Calculated properties

Calculations on A-site-ordered spinel Cr$_{4}$FeLiO$_{8}$ with r2SCAN+U yield a ΔH$_{f}$ of -2.29 eV per atom.

With r2SCAN meta-GGA, we obtain for BaFeIO6 (P312) a total magnetic moment per atom of 0.00 μB per atom.

With r2SCAN+rVV10, we obtain for cubic Tl$_{3}$SbSe$_{4}$ (I$\bar{4}$3m) a volume per atom of 30.4 Å3/atom.

With r2SCAN meta-GGA, we obtain for rhombohedral manganese palladium fluoride MnPdF$_{6}$ (R$\bar{3}$) a maximum local magnetic moment of 2.37 μB, a magnetization of 0.12 T and an energy of the lowest non-ferromagnetic order relative to the ferromagnetic state of -16.2 meV per magnetic atom.

Calculations on orthorhombic potassium molybdenum bromide KMo$_{2}$Br$_{7}$ (Pmmn) with r2SCAN+rVV10 yield a ΔH$_{f}$ of -0.93 eV per atom.

Calculations on triclinic VNS$_{4}$ (P$\bar{1}$) with HSE06 hybrid DFT yield a calculated direct gap E$_{g}$^dir of 2.58 eV.

With HSE06 hybrid DFT, we obtain for rhombohedral radium bismuth tantalum oxide Ra$_{2}$BiTaO$_{6}$ (R3) a volume per atom of 18.2 Å3/atom.

With the free ion's multiplets, we obtain for orthorhombic Eu$_{2}$HF$_{3}$ (Pmn2$_{1}$) a μ$_{eff}$ (free f ion, 300 K) of 7.9 μB.